Computed values

Q: What does PBE0 give for calcite-type aluminum orthoborate?
A: The formation energy per atom is -2.8 eV per atom.

Q: What does r2SCAN give for bismuth oxytelluride (I4/mmm, no. 139)?
A: The shear elastic modulus is 35 GPa and the Young modulus is 92 GPa.

Q: What does r2SCAN give for Zr3TiSbTe3 (P-6m2, no. 187)?
A: The formation energy per atom is -0.9 eV per atom.

Task: estimate the r2SCAN result for Sc3TaN4 (P3m1, no. 156).
Answer: formation energy per atom -2.0 eV per atom

Task: estimate the r2SCAN result for the (10-2) surface of Zn3TiVN5 (P21) (remark: may be polar).
Answer: E_surf 1.6 J m-2

Task: estimate the HSE06 result for HgIn2GeP4 (I-42m, no. 121).
Answer: mean atomic volume 24 Å3/atom

Q: What does r2SCAN give for the (0001) surface of Tl2AgInSb2Te2Se4 (P-3m1) (remark: may be polar)?
A: The E_surf is 0.4 J m-2.

Q: What does r2SCAN+rVV10 give for the (021) surface of Be2B3C2N7 (Cm)?
A: The E_surf is 1.0 J m-2.